Cl-doped β-Ga2O3 (C2/m, 1.67% of O sites substituted, 9.5×10²⁰ cm⁻³), periodic array of neutral dopants, site beside 3 Ga (1 of them tetrahedral), at the undoped r2SCAN lattice, no spin-orbit coupling; TASK on r2SCAN geometries (remark: not checked against measurements); height of the Fermi level above the conduction band bottom for rigid-band doping of the pure crystal to the same free-electron density: 0.971 eV; D(EF) for rigid bands of the pure host at matched electron density: 1.8e+21 per eV per cm³
pristine ruthenium (0001) substrate, surface Ru atom (bonded to 9 Ru, and to C of the adsorbate; level with the adsorbate-free surface's top heavy atom; one of 3 alike) beside reacted AlHMe2 (split into CH4Al (on Ru) and CH3 (on Ru)), areal coverage of 0.99 per square nanometer; PBEsol ΔSCF on r2SCAN+rVV10 geometries (remark: its lab check passed, but had no case like this; other products may be lower); ruthenium 3d5/2 electron binding energy below the Fermi level after calibration against a single experimental peak: 279.81 eV; Ru 3d5/2 core-level shift with respect to the substrate line: -0.18 eV
amorphous InGaZnO4 (cooled at 270 K/ps), O atom (bonded to 2 In and 2 Ga; to 2 In and 1 Ga without the defect; 2.66 Å from the defect) at an O vacancy holding one H (charge -1; as H on metal; the missing O was bonded to 2 In, 1 Ga and 1 Zn; nearest metals In at 1.9 Å, Ga at 1.9 Å, Zn at 2.0 Å, In at 2.7 Å and Ga at 3.6 Å); HSE06 on r2SCAN geometries (remark: such values missed their lab check; a learned potential made the glass; it may ionize in a larger cell; metals trap two of the electrons, and in HSE06 such forms are almost never as stable as charge +1); ¹⁷O quadrupole coupling C_Q (eQV_zz/h): -2.45 MHz
gaseous RuH2F2, name: difluorodihydridoruthenium; ωB97M-V//ωB97X-D3(BJ); GS spin multiplicity: 3
a-Si3N4 with 4.3 NH2/nm² and 4.3 NH/nm², reaction [C2H3O2]* + Ti(NMe2)4 → NMe2* + [C2H3O2]Ti(NMe2)3 (Ti(NMe2)4 = tetrakis(dimethylamido)titanium) at a full inhibitor layer of acetic acid (bound by AcOH + NH2* → C2H3O2* + NH3; 4.3 per nm²), less one molecule per cell,, surface cell area 1.16 nm², p = 10 Pa; transition-state theory on optB88-vdW//r2SCAN+rVV10 (remark: not checked against measurements; its edge-sharing tetrahedra may be unusually reactive; one patch of a glass that a learned potential made; the slab has a lower form; with estimated vibrations); log10(r_net / s⁻¹) per site at 150 °C, competing reactions neglected: -25.3; log10(r_net / s⁻¹) per site at 250 °C, competing reactions neglected: -21.2; log10(r_net / s⁻¹) per site at 350 °C, competing reactions neglected: -18.4
amorphous SiO2 with 4.1 × 10¹⁴ F atoms/cm², RuO4 adsorbed, 1.45 nm² supercell; optB88-vdW//r2SCAN+rVV10 (remark: not checked against measurements; one patch of a glass that a learned potential made; the slab has a lower form); adsorption energy for molecular (undissociated) adsorption, negative if favourable: -0.60 eV
dissociation of adsorbed C2H5 into adsorbed CH3 and CH2 on the Si-terminated CoSi2(111) surface; optB88-vdW//rev-vdW-DF2 (remark: not checked against measurements); reaction energy at infinite separation of the adsorbed species: 0.20 eV
otherwise passivated Si(001)-(2×1):Cl surface, reaction CH3* + H* → CH4(g) (recombinative desorption) at the two atoms of one dimer (Si-CH3 and Si-H), 2.36 nm² supercell; transition-state theory on RPBE//r2SCAN+rVV10 (remark: r2SCAN+rVV10 missed its lab check on barriers; the reference surface relaxed to a lower form); log10 of the barrier-crossing rate constant (k in s⁻¹) at 400 °C: -5.8; log10 of the barrier-crossing rate constant (k in s⁻¹) at 600 °C: -1.2; log10 of the barrier-crossing rate constant (k in s⁻¹) at 800 °C: 1.6; log10 of the barrier-crossing rate constant (k in s⁻¹) at 1000 °C: 3.6
the aqueous cleavage of the Si-F bond of Si(OH)F2-F by OH⁻, 3 further explicit waters, etchant at 1 mol/L, associative path; LC-ωPBE-D3(BJ)/SMD//B3LYP-D4 (remark: this method missed its lab check); Gibbs free energy barrier at 25 °C (largest rise from the reactants or any preceding minimum): 46.3 kJ mol⁻¹; log10 of the per-bond transition state theory rate in s⁻¹ at 25 °C in 1 M etchant: 4.7
Ti-Rh compound Ti2Rh in I4/mmm, single-crystalline, specularity parameter p = 0, average over crystal orientations; r2SCAN with spin–orbit coupling + a Boltzmann size-effect model (remark: not checked against measurements; its bulk resistivity comes from a calculation that missed its lab check); ρ(295 K) of a square wire, w = h = 5 nm: 42.0 uOhm cm; ρ(295 K) of a square wire, w = h = 10 nm: 26.2 uOhm cm; ρ(295 K) of a square wire, w = h = 20 nm: 18.1 uOhm cm; ρ(295 K) of a square wire, w = h = 50 nm: 13.4 uOhm cm
single lithium atom on free-standing graphene with a C monovacancy under a 4% biaxial tensile strain, adatom at its binding site; r2SCAN+rVV10; Li Bader charge: 0.90 e; Hirshfeld spin moment of Li: 0.09 μB; M_tot: 3 μB; r_min(Li–C): 2.11 Å
t-phase Hf0.5Zr0.5O2 (space group P42/nmc) with 12.5 cation% Ce, cell and ions relaxed to zero stress, single Hf14Zr14Ce4O64 SQS cell; LDA (remark: the same calculation in r2SCAN+rVV10 missed its lab check); ΔE vs. Pca2_1: 5.3 meV per formula unit
clean (110) surface of molybdenum, reaction MoO2Cl2 → MoOCl2* + O* at a full inhibitor layer of aniline (bound by aniline → C6H6N* + ½ H2; 2.6 per nm²), 1.54 nm² supercell; r2SCAN+rVV10 (remark: the inhibitors move aside, over an unknown barrier); Bader net atomic charge of the reacting O at the saddle point: -1.17 e
ordered Hf0.5Zr0.5O2 in P-1, F-on-O substitution, at the 2i position of the ordered alloy, a site surrounded by 1 Hf, 2 Zr and 1 O atoms at 2.20 Å on average; DD-RSH-CAM (remark: this method missed its lab check on levels); emission FWHM at 300 K for hole capture in charge state 0: 0.64 eV
a free-standing (001) film of 4 cation layers cut from polar orthorhombic (Pca21) HfO2, polar axis c, with 2 H2O taken up on each face and 1 × (H⁺ taken off on the positive face and H⁺ added on the negative face) per 26 Å² cell; r2SCAN+rVV10 (remark: not checked against measurements); specific surface energy (mean of both faces, relative to the crystal and free H2O at 0 K): -0.18 J/m²; energy with respect to the bulk monoclinic (P21/c) phase and isolated H2O at 0 K: -30.1 meV per cation; ΔE_bulk of the parent phase relative to the m-phase (P21/c): 44.8 meV per cation
germanium-I, substitutional Fe, net magnetization 2 μB (q = 0), 3 μB (q = -1), metastable geometry for q = -1; HISS (remark: the spin is unsure; may be a broken-symmetry spin state; such values missed their lab check); emission FWHM at 0 K for hole capture in charge state -1: 0.04 eV